Computed values

Q: What does r²SCAN molecular dynamics give for the recoil ejection of CuO from the surface of initially bare Cu(111), then modified (added O: 4.6 per nm²) (kick along the outward normal to the group CuO as a whole with ligands that it shared with its neighbours, which has 9 Cu-Cu and 2 O-Cu bonds to the surface and whose Cu lies 1.10 Å below the highest atom, 0.66 nm² cell at 0 K, one trajectory after a recoil of 7.869 eV)?
A: The CuO kinetic energy perpendicular to the surface at 13.34 fs is 6.72 eV, the CuO kinetic energy perpendicular to the surface at 26.01 fs is 5.20 eV, the CuO kinetic energy perpendicular to the surface at 41.71 fs is 3.44 eV, the CuO kinetic energy perpendicular to the surface at 61.47 fs is 2.23 eV, the CuO kinetic energy perpendicular to the surface at 81.3 fs is 3.11 eV and the CuO kinetic energy perpendicular to the surface at 99.22 fs is 1.92 eV.